Calculated properties

compound	space group	theory	result
rhombohedral Ag8 Ca3 Sn1	R3m, No. 160	r²SCAN	states at the Fermi level 0.30 per eV per atom
monoclinic C1 N1 S2 Y4	P2/m, No. 10	r²SCAN	field gradient Vzz (C) 0.28 ×10²¹ V/m²; field gradient's asymmetry (C) 0.58; field gradient Vzz (N) -0.41 ×10²¹ V/m²; field gradient's asymmetry (N) 0.26; quadrupole coupling size (N) 0.203 MHz; highest NQR line (N) 0.166 MHz
trigonal Bi4 In1 Te7	P3̄m1, No. 164	r2SCAN+rVV10	plasma frequency 1.12 eV; rms Fermi velocity 2.14 ×10⁵ m/s; resistivity times mean free path 91.6 ×10⁻¹⁶ Ω m²; lowest plasma frequency 0.76 eV; highest plasma frequency 1.26 eV; resistivity times mean free path along best axis 74.8 ×10⁻¹⁶ Ω m²
Pd2P2O7	C2/c	r²SCAN	electron mass (at 36° from the normal to the bc plane) 0.94 m_e; electron mass (along b) 1.8 m_e; electron mass (at 36° from c) 2.5 m_e